r2SCAN-D4//ωB97X-D3(BJ) gives the gas-phase dissociative electron attachment e⁻ + InMe2(OH) → InMe(OH) + CH3⁻ (remark: not checked against measurements) a thermodynamic energy threshold E_thr at 0 K of 2.46 eV.
B2GP-PLYP-D3(BJ)//ωB97X-D3(BJ) gives the gas-phase dissociative electron attachment e⁻ + InH2(NEt2) → InH2⁻ + NEt2 (remark: not checked against measurements) a thermodynamic energy threshold E_thr at 0 K of 1.42 eV.
B2GP-PLYP-D3(BJ)//ωB97X-D3(BJ) predicts that the dissociative (e,2e) reaction of gas-phase GaS leading to S⁺ and atomic Ga (remark: not checked against measurements) has a thermodynamic energy threshold E_thr at 0 K of 13.83 eV.
ωB97M-V//ωB97X-D3(BJ) gives the gas-phase dissociative ionization e⁻ + CNMe → CN⁺ + CH3 + 2 e⁻ (parent molecule: methyl isocyanide) a thermodynamic energy threshold E_thr at 0 K of 18.40 eV.